DFT results

Crystal; Space group; Theory; Result
lithium oxide (LiO2); Immm, orthorhombic; r2SCAN; maximum ρλ over the transport axes 27.7 ×10⁻¹⁶ Ω m²
copper gallium telluride (Cu3GaTe4); Pmn2_1, orthorhombic; r2SCAN+rVV10; "copper 3d density of states at the Fermi energy per eV per copper atom 0.39; gallium 4s density of states at the Fermi energy per eV per gallium atom 0.010; gallium 4p density of states at the Fermi energy per eV per gallium atom 0.10; tellurium 5s density of states at the Fermi energy per eV per tellurium atom 0.010; tellurium 5p density of states at the Fermi energy per eV per tellurium atom 0.71"
barium iridium silicide (Ba2Ir12Si7); P-6, hexagonal; r2SCAN; formation energy per atom -0.63 eV atom⁻¹
CaMg6Ag4 intermetallic; P-6m2, hexagonal; r2SCAN; "ε1 at 633 nm -17; optical dielectric constant (imaginary part, 633 nm) 6.6"
MgTa2Rh3; P4/mmm; r2SCAN; "absorption cross section per unit volume of a small sphere in water from 400 to 700 nm 14 μm²/μm³; absorption cross section per unit volume of a small sphere in water from 700 to 1350 nm 5.3 μm²/μm³"
rubidium thallium sulfide (Rb5TlS4); Pmmn, orthorhombic; r2SCAN+rVV10; centre of gravity of the occupied S 3p states with respect to the top of the valence band -0.51 eV
Ag2InAl intermetallic; Pmm2, orthorhombic; r2SCAN; "intraband plasma frequency 7.22 eV; rms band velocity at the Fermi level 11.8 ×10⁵ m/s; ρ0 × λ 11.8 ×10⁻¹⁶ Ω m²; ωp,min 6.28 eV; Drude plasma energy (maximum over directions) 7.67 eV; best-axis ρλ 10.6 ×10⁻¹⁶ Ω m²"
HgInUBr6; P-31c; r2SCAN+U; "energy above the convex hull 195 meV atom⁻¹; crystal density 4.47 g/cm³"
strontium manganese sulfide (SrMnS2); P2_1/c, monoclinic; r2SCAN; "avg. Bader charge (Sr) 1.56 e; avg. Bader charge (Mn) 1.16 e; avg. Bader charge (S) -1.36 e"
SrMn2As2; I4/mmm; r2SCAN; "elastic stiffness C11 116 GPa; elastic stiffness C12 17.1 GPa; elastic stiffness C13 29.2 GPa; elastic stiffness C33 80.8 GPa; elastic stiffness C44 10.6 GPa; elastic stiffness C66 30.8 GPa"
potassium silver magnesium sulfide (KAgMgS2); P2/c, monoclinic; r2SCAN+rVV10; "nearest-neighbour Ag–S distance 2.35 Å; nearest-neighbour Mg–S distance 2.46 Å; nearest-neighbour K–S distance 3.31 Å"
Nd3CuSiS7; P63; r2SCAN; formation energy per atom -1.81 eV atom⁻¹
C7H7NO3S; P-1, triclinic; r2SCAN+rVV10; formation energy per atom -0.14 eV atom⁻¹
Mn3Ni4Al intermetallic; I4/mmm, tetragonal; r2SCAN; "3d orbital population per Mn atom (occupied states) 5.6; normalized first moment of the occupied Mn 3d projected density of states about EF -3.01 eV; 3d orbital population per Ni atom (occupied states) 8.8; normalized first moment of the occupied Ni 3d projected density of states about EF -2.67 eV; 3p orbital population per Al atom (occupied states) 2.8; normalized first moment of the occupied Al 3p projected density of states about EF -4.10 eV"
potassium sodium thallium oxide (K2Na3TlO4); Pnnm, orthorhombic; r2SCAN shifted to the HSE06 gap; "long-wavelength refractive index 1.80; clamped-ion dielectric permittivity ε(∞) 3.25; index of refraction n for 589 nm light 1.90; optical birefringence (λ → ∞) 0.037; birefringence at 589 nm 0.031; νd 7.7"
hafnium zirconium tin carbide (Hf3ZrSn2C2); P3m1, trigonal; r2SCAN; "5d orbital population per Hf atom (occupied states) 3.0; 4d orbital population per Zr atom (occupied states) 3.0; normalized first moment of the occupied Zr 4d projected density of states about EF -2.85 eV; 5s orbital population per Sn atom (occupied states) 1.4; normalized first moment of the occupied Sn 5s projected density of states about EF -7.84 eV; 5p orbital population per Sn atom (occupied states) 2.8"
Ce2Te4O11; C2/c, monoclinic; r2SCAN+U; "shear modulus 32.6 GPa; Young's modulus 80.5 GPa; Poisson's ratio 0.23; crystal density 5.98 g/cm³; bulk modulus 45.4 GPa; universal anisotropy index A^U 1.1"
Pt5Cu2Al intermetallic; Pbam, orthorhombic; r2SCAN; "avg. Bader charge (Pt) -0.61 e; avg. Bader charge (Cu) 0.43 e; avg. Bader charge (Al) 2.21 e"
MnPd5In2; Fmmm; r2SCAN; "intraband plasma frequency 4.15 eV; rms band velocity at the Fermi level 5.78 ×10⁵ m/s; ρ0 × λ 17.9 ×10⁻¹⁶ Ω m²; ωp,min 3.77 eV; Drude plasma energy (maximum over directions) 4.68 eV; best-axis ρλ 15.0 ×10⁻¹⁶ Ω m²"
SrPtAl9 intermetallic; P6_3/mmc, hexagonal; r2SCAN; "CIE L* 85; redness (a*) 2; colour coordinate b* -2; C* 3"
Ba2ZnTeSe5; Cmc21; r2SCAN+rVV10 shifted to the HSE06 gap; "index of refraction for a-polarized light (589 nm) 5.15; refractive index along the b axis at 589 nm 3.52; refractive index along the c axis at 589 nm 3.85"
Sc4Mo3; Cmme; r2SCAN; D(EF) 0.81 per eV per atom
SrFe2In3; Cmcm; r2SCAN; formation energy per atom -0.08 eV atom⁻¹
yttrium iron zinc carbide (Y2FeZnC); P4/mmm, tetragonal; r2SCAN; "mean Bader atomic volume of yttrium 15.9 Å^3; mean Bader atomic volume of iron 18.0 Å^3; mean Bader atomic volume of zinc 27.5 Å^3; mean Bader atomic volume of carbon 14.5 Å^3"